Computed values

Within DFT (PBEsol), In2MgS3Se (#1) (+3.6% uniaxial deformation along [100], cell otherwise fixed) is found to have a static dielectric constant κ of 9.0.
Within TM, AuNaO2 (#12) is found to have an atomic volume of 13.1 A^3/atom.
Within r2SCAN meta-GGA, IrNiSn4 (P4/mmm) is found to have a ρ × λ parallel to the c axis of 21.19 10⁻¹⁶ Ω m².
Within PET-MAD-S 1.6 (machine-learned potential), Al2Cu3Y (#65) (remark: without LO-TO splitting) is found to have a highest optical phonon frequency at Γ of 425 cm-1.
MgY2Ag (Fm-3m) was studied in OFR2, where its density of electronic states g(E) within roughly 0.2 eV on either side of the Fermi level equals 1.054 states/eV per atom and its average Fermi velocity equals 2.929 10⁵ m/s.
Within DFT (PBEsol), RuTa2W2 (#2) is found to have an atomic volume of 15.9 A^3/atom.
MnRuTi2 (#225) was studied in r2SCAN meta-GGA (remark: doubtful), where its formation enthalpy equals -0.48 eV atom⁻¹.
Within SevenNet-0 (machine-learned potential), Mg2BiSbO6 (R-3) is found to have an atomic volume of 13.0 A^3/atom.
Within PET-MAD-S 1.6 (machine-learned potential), IrSSi (#14) is found to have a bulk modulus of 150 GPa.
Within HSE06 hybrid DFT, NaVI3 (P63/mmc) (remark: not the ground state) is found to have a lowest optical-branch frequency at the BZ center (negative for an imaginary mode) of -81.44 cm-1.
Hf3Se4Te2 (#12) ((100) plane strained biaxially by -4.5%) was studied in HSE06+D3(BJ), where its atomic volume equals 24.6 A^3/atom.
Within r2SCAN meta-GGA, GaIn3PSb3 (#160) (under 1.5 GPa pressure) is found to have an a-axis lattice constant of 4.404 Å, a lattice constant c of 43.32 Å, a mass per unit volume of 5.549 g cm⁻³, a nearest-neighbor distance averaged over all atoms of 2.645 Å, a shortest center-to-vertex distance in the Ga coordination polyhedron of 2.628 Å and a d_max from Ga to its first coordination shell of 2.674 Å.
CsNaSe (P-6m2) (on the lattice of CsNaS) was studied in DFT (PBEsol), where its theoretical direct gap Eg,dir equals 1.859 eV.
CN4Ti2W3 (#156) was studied in DFT (PBEsol), where its resistivity ρ at 300 K equals 33.1 μΩ·cm.
Within r2SCAN meta-GGA, Ag2MgSiO4 (C2/m) is found to have an atomic volume of 11.2 A^3/atom.
Within HSE06+BSE, F6SiSr (#148) (constrained to the CaSiF6 lattice) is found to have an electron–hole binding energy of the lowest direct excitonic state of 2.013 eV, an EX (lowest bright state) of 8.643 eV and a RI at 589 nm (incl. excitons) of 1.463.
Within HSE06 hybrid DFT, O2RbSb (#15) is found to have a mass per unit volume of 4.549 g cm⁻³, a nearest-neighbor distance averaged over all atoms of 2.183 Å, an a-axis lattice constant of 8.047 Å, a lattice constant c of 5.580 Å, a lattice parameter β (conventional cell) of 123.8 degrees and an average Rb-site bond length (6 nearest neighbors) of 3.061 Å.
Within MACE-MPA-0 (machine-learned potential), AuBa2P2Pd (#187) (under 4 GPa pressure) is found to have an atomic volume of 23.9 A^3/atom.
Within r2SCAN meta-GGA, Ca2MgS3 (P-3m1) is found to have a static dielectric constant κ of 12.3.
GaAlN2 (P4/nmm) (+1.6% biaxial strain in the (001) plane) was studied in DFT (PBEsol), where its atomic volume equals 9.0 A^3/atom.
Within rSCAN, ClLuSe (#216) is found to have a formation enthalpy of -2.09 eV atom⁻¹.
YCu (Pm-3m) was studied in DFT-LDA, where its atomic volume equals 19.3 A^3/atom.
Within r2SCAN meta-GGA, Hf2Sb3Sn (#115) ((100) plane strained biaxially by +2.25%, remaining dimensions unchanged) is found to have a nearest-neighbor distance averaged over all atoms of 3.016 Å, a shortest center-to-vertex distance in the Sn coordination polyhedron of 2.903 Å and a d_max from Sn to its first coordination shell of 3.135 Å.
Within HISS, AsB4N2P (#156) (under 12 GPa pressure) (remark: without LO-TO splitting) is found to have a highest optical phonon frequency at Γ of 1149 cm-1.
AlCaGa3 (#107) (constrained to the BaGa3Al lattice) was studied in WC, where its theoretical band gap equals 0.00 eV.
Within r2SCAN meta-GGA, P2Ru3Ti2 (#160) is found to have a formation enthalpy of -0.80 eV atom⁻¹.
P2S3 (#62) was studied in r²SCAN+D4, where its theoretical direct gap Eg,dir equals 1.071 eV.
Within DFT (PBEsol), GeC (R-3m) (-1.5% biaxial strain in the (0001) plane) is found to have a lowest optical-branch frequency at the BZ center (negative for an imaginary mode) of 130.6 cm-1, a lattice thermal conductivity at 300 K, averaged over x, y and z of 158.4 W m⁻¹ K⁻¹, a κL (⊥ c, 300 K) of 171.3 W m⁻¹ K⁻¹, a c-axis component of the lattice thermal conductivity tensor at 300 K of 132.4 W m⁻¹ K⁻¹ and a κl,avg (300 K, no isotope scattering) of 238.4 W m⁻¹ K⁻¹.
Be2HgZnTe4 (Pmm2) was studied in HSE06 hybrid DFT (remark: without LO-TO splitting), where its highest optical phonon frequency at Γ equals 458 cm-1.
Within DFT (PBEsol), AlCdRh2 (#225) (constrained to the CdRh2In lattice) is found to have a lowest optical-branch frequency at the BZ center (negative for an imaginary mode) of 137.9 cm-1.
N4TaV2Zr (#10) was studied in DFT (PBEsol) (remark: doubtful: the run may have ended in a false, metastable or unconverged electronic or spin state), where its density of electronic states g(E) within roughly 0.2 eV on either side of the Fermi level equals 0.551 states/eV per atom, its near-EF spin polarization equals 9.86 % and its maximum spin magnetic moment on a single atom equals 0.582 μ_B.
Within DFT (PBEsol), CsNaTe (P-6m2) is found to have a theoretical direct gap Eg,dir of 1.637 eV.